{"formula": "orthorhombic NbKO₃", "case": "(031) surface plane", "xc": "r2SCAN+rVV10", "surface energy γ [J m-2]": 1.18}
{"formula": "Ga₃RuLa", "sg": "Pm3̄m", "xc": "r2SCAN+rVV10", "net magnetic moment μ [μB/atom]": 0.02}
{"formula": "PrNi2GeP", "sg": "P4/nmm", "xc": "r²SCAN", "formation energy per atom [eV/atom]": -0.84}
{"formula": "Ti2TcOs", "sg": "Fm-3m", "case": "(331) surface", "xc": "r2SCAN+rVV10", "work function Φ [eV]": 4.28}
{"formula": "CuSr₂N₂", "sg": "I4/mmm", "xc": "r²SCAN", "formation energy per atom [eV/atom]": -0.57}
{"formula": "BiPd₅As", "sg": "R3̄", "case": "without spin polarization", "xc": "r²SCAN", "crystal density [g/cc]": 11.10, "cohesive energy [eV/atom]": 3.83, "electronic DOS g(E_F) [per eV per atom]": 0.585}
{"formula": "Na2BaTa2O7", "sg": "I4/mmm", "xc": "r²SCAN", "incompressibility [GPa]": 127}
{"formula": "Pd₉Ba₂Sb₃", "sg": "C2/c", "xc": "GGA-PBEsol", "modulus of elasticity in shear [GPa]": 31, "modulus of elasticity [GPa]": 84}